DFT results

crystal; system; method; remark; result
dissociation of adsorbed MoO2Br2 into adsorbed MoOBr2 and O on O-precovered Mo(321) (10.8 O atoms per nm²); supercell area of 1.11 nm²; rev-vdW-DF2; "this method missed its lab check on clean surfaces' barriers; the layer rearranges into a higher form than its reference, and a lower one may exist; the barrier may be too high, as the path starts above the reactants' lowest state; the saddle has no imaginary mode on a rigid slab; the surface itself rearranges"; activation barrier relative to the adsorbed reactant 1.13 eV
reaction Rh(acac)(cod)* → Rh(cyclo[CH2CH2CHCHCH2CHCHCH])(acac)* + H* on Rh(111) precovered with 23.5 B per nm²; 1.57 nm² cell, acac: acetylacetonate, cod: 1,5-cyclooctadiene; optB88-vdW//rev-vdW-DF2; "the same calculation in rev-vdW-DF2 missed its lab check on clean surfaces' barriers; the surface itself rearranges; an adsorbed state may be short-lived; the layer has a lower arrangement that the search missed; the search may have missed a lower arrangement of the layer"; activation barrier relative to the adsorbed reactant 1.84 eV
reaction Cu(dmap)2* → Cu(CH3N(CH3)CH2CH(CH2)O)(dmap)* + H* on Al-terminated θ-CuAl2(001); dmap: 1-dimethylamino-2-propoxide; rev-vdW-DF2; "this method missed its lab check; a bond is so stretched that an adsorbate may be little more than its pieces"; activation barrier relative to the adsorbed reactant 1.85 eV
the reaction Ru(acac)2(CO)2* → Ru(acac)(CO)2* + acac* on Ru(10-15) precovered with 5.9 NH per nm²; 1.69 nm² cell, acac: acetylacetonate; r²SCAN+rVV10//rev-vdW-DF2; "the same calculation in rev-vdW-DF2 missed its lab check on clean surfaces' barriers; the layer rearranges into a higher form than its reference, and a lower one may exist; the search may have missed a lower arrangement of the layer; DFT didn't follow the whole path"; "activation barrier relative to the adsorbed reactant 1.88 eV; transition-state energy relative to the gas-phase reactant -0.93 eV"
elementary step SiBr2Cl2* → SiBr2Cl* + Cl* on the Si-terminated (210) surface of HfSi (cell with b < c < a); -; optB88-vdW//rev-vdW-DF2; "the same calculation in rev-vdW-DF2 missed its lab check; the saddle is mainly another motion than the bond's breaking"; "activation barrier relative to the adsorbed reactant 0.28 eV; transition-state energy relative to the gas-phase reactant -0.64 eV"
reaction HfCpNCl* → HfCpCl* + N* on Hf/N-terminated HfN(100); -; optB88-vdW//rev-vdW-DF2; the same calculation in rev-vdW-DF2 missed its lab check; activation barrier relative to the adsorbed reactant 2.57 eV
reaction Ni(iPr-dad)2* → Ni(CH3CH(CH3)NCHCHNC(CH3)CH3)(iPr-dad)* + H* on Ni/Si-terminated NiSi(111) precovered with 7.8 Ni per nm²; 1.54 nm² cell, iPr-dad: 1,4-diisopropyl-1,4-diazabutadiene; rev-vdW-DF2; "this method missed its lab check on clean surfaces' barriers; the barrier may be too high, as the path starts above the reactants' lowest state"; "activation barrier relative to the adsorbed reactant 1.14 eV; transition-state energy relative to the gas-phase reactant -1.81 eV"
F transfer to the surface (WOF4* → WOF3* + F*) on the Si-terminated (112) slab of tetragonal WSi2 with a preadsorbed O layer of 12.1 atoms nm⁻²; supercell area of 1.24 nm²; r²SCAN+rVV10//rev-vdW-DF2; "the same calculation in rev-vdW-DF2 missed its lab check on clean surfaces' barriers; the surface itself rearranges; an adsorbed state may be short-lived; it may split as it lands; the barrier may be too high, as the path starts above the reactants' lowest state; the layer rearranges into a higher form than its reference, and a lower one may exist; may include a further rebuilding of the surface; DFT didn't follow the whole path; an earlier saddle may be higher"; activation barrier relative to the adsorbed reactant 0.31 eV
surface reaction SiHCl3_ad → SiHCl2_ad + Cl_ad on Si-terminated TaSi2(10-12) in the presence of 17.7 coadsorbed Ta per nm²; supercell area of 1.53 nm²; RPBE//rev-vdW-DF2; "an adsorbed state may be short-lived; it may split as it lands; the layer has a lower arrangement that the search missed; the saddle is mainly another motion than the bond's breaking; further bonds break past the saddle"; activation barrier relative to the adsorbed reactant 0.17 eV
decomposition of adsorbed Co(CO)3(NO) to adsorbed Co(CO)3 and adsorbed NO on Co/Si-terminated CoSi2(110); -; r²SCAN+rVV10//rev-vdW-DF2; "the same calculation in rev-vdW-DF2 missed its lab check; a bond is so stretched that an adsorbate may be little more than its pieces; a ligand is bound by another atom than usual; the saddle has no imaginary mode on a rigid slab; it probably has a faster way to split"; activation barrier relative to the adsorbed reactant 0.04 eV
surface decomposition of AlClI2* to AlI2* + Cl* on the Al termination of NiAl(100); -; rev-vdW-DF2; this method missed its lab check; "activation barrier relative to the adsorbed reactant 0.30 eV; transition-state energy relative to the gas-phase reactant -2.75 eV"
the reaction ScBr3* → ScBr2* + Br* on Al/Sc-terminated Al3Sc(111) precovered with 5.2 C2H5 per nm²; 1.16 nm² cell; rev-vdW-DF2; "this method missed its lab check on clean surfaces' barriers; the layer rearranges into a higher form than its reference, and a lower one may exist; getting through the layer probably has a higher barrier"; "activation barrier relative to the adsorbed reactant 0.87 eV; transition-state energy relative to the gas-phase reactant -0.48 eV"
reaction Ir(EtCp)(chd)* → Ir(chd)* + (EtCp)* on Ir(211) precovered with 1.6 (EtCp) per nm²; 1.82 nm² cell, chd: 1,3-cyclohexadiene; optB88-vdW//rev-vdW-DF2; "the same calculation in rev-vdW-DF2 missed its lab check on clean surfaces' barriers; an adsorbate's ring lies on the surface, and has nearly left its metal; the barrier may be far too high, as the path may not begin at the reactant's lowest pose"; activation barrier relative to the adsorbed reactant 0.90 eV
the reaction TiI4* → TiI3* + I* on Al-terminated Al3Ti(110) precovered with 17.1 Al per nm²; 1.4 nm² cell; r²SCAN+rVV10//rev-vdW-DF2; "the same calculation in rev-vdW-DF2 missed its lab check on clean surfaces' barriers; an adsorbed state may be short-lived; it may split as it lands; the saddle has no imaginary mode on a rigid slab"; activation barrier relative to the adsorbed reactant 0.05 eV
reaction Ru(acac)2(CO)2* → Ru(acac)(CO)2* + acac* on Al-terminated RuAl(100) precovered with 1.9 acac per nm²; 1.61 nm² cell, acac: acetylacetonate; RPBE//rev-vdW-DF2; "an adsorbed state may be short-lived; the barrier may be far too high, as the path may not begin at the reactant's lowest pose"; activation barrier relative to the adsorbed reactant 1.10 eV
reaction Si2Cl6* → 2 SiCl3* on Si-terminated C54-TiSi2(111) precovered with 5.1 I per nm²; supercell area of 1.36 nm²; rev-vdW-DF2; "this method missed its lab check on clean surfaces' barriers; the surface itself rearranges; the barrier may be too low, as DFT didn't follow the whole path"; "activation barrier relative to the adsorbed reactant 2.14 eV; transition-state energy relative to the gas-phase reactant 1.64 eV"
reaction RuCl2(CO)3* → RuCl2(CO)2* + CO* on Ru/Si-terminated CsCl-type RuSi(110) precovered with 5.1 Cl per nm²; supercell area of 0.97 nm²; rev-vdW-DF2; "this method missed its lab check on clean surfaces' barriers; the surface itself rearranges; an adsorbed state may be short-lived; the saddle has no imaginary mode on a rigid slab; the layer rearranges into a higher form than its reference, and a lower one may exist"; activation barrier relative to the adsorbed reactant 0.61 eV
reaction (Cp)* → cyclo[CCHCHCHCH]* + H* on Si-terminated PtSi(011) (axes b < a < c) precovered with 15.8 Si per nm²; supercell area of 1.58 nm²; rev-vdW-DF2; "this method missed its lab check on clean surfaces' barriers; the surface itself rearranges; the layer rearranges into a higher form than its reference, and a lower one may exist; an adsorbed state may be short-lived; the search may have missed a lower arrangement of the layer"; activation barrier relative to the adsorbed reactant 1.44 eV
CH2CH(ads) → C2H2(ads) + H(ads) on Al-terminated D023-ZrAl3(110); -; rev-vdW-DF2; this method missed its lab check; activation barrier relative to the adsorbed reactant 0.82 eV
surface decomposition of CH3CH2CH2* to CH3CHCH2* + H* on the Si termination of Mo5Si3(110); -; optB88-vdW//rev-vdW-DF2; the same calculation in rev-vdW-DF2 missed its lab check; activation barrier relative to the adsorbed reactant 1.16 eV
AlClI(ads) → AlCl(ads) + I(ads) on Al/Cu-terminated η2-CuAl(001) in the b < c < a axis setting; -; RPBE//rev-vdW-DF2; -; activation barrier relative to the adsorbed reactant 0.29 eV
the reaction Co(CH2CHCH2)(CO)3* → Co(CH2CHCH)(CO)3* + H* on Co/Si-terminated CoSi(100) precovered with 15.4 H per nm²; 1.56 nm² cell; RPBE//rev-vdW-DF2; "an adsorbed state may be short-lived; the reactant is unbound in this method, so this means little"; activation barrier relative to the adsorbed reactant 0.72 eV
reaction Rh(CH2CHCH2)(CO)2* → Rh(CH2CHCH)(CO)2* + H* on Si-terminated MnP-type RhSi(011) (axes b < a < c) precovered with 3.8 CH2CHCH2 per nm²; supercell area of 1.58 nm²; optB88-vdW//rev-vdW-DF2; "the same calculation in rev-vdW-DF2 missed its lab check on clean surfaces' barriers; the layer has a lower arrangement that the search missed; the barrier may be far too high, as the path may not begin at the reactant's lowest pose; the barrier may be too low, as DFT didn't follow the whole path"; "activation barrier relative to the adsorbed reactant 1.33 eV; transition-state destabilisation relative to the clean surface, both energies referenced to the gas (positive = less stable) 1.04 eV"
reaction MoH2Cp2* → MoH2(cyclo[CCHCHCHCH])(Cp)* + H* on Si-terminated tetragonal MoSi2(112) precovered with 3.6 N(CH3)2 per nm²; supercell area of 1.65 nm²; r²SCAN+rVV10//rev-vdW-DF2; the same calculation in rev-vdW-DF2 missed its lab check on clean surfaces' barriers; "activation barrier relative to the adsorbed reactant 1.36 eV; transition-state energy relative to the gas-phase reactant 0.65 eV"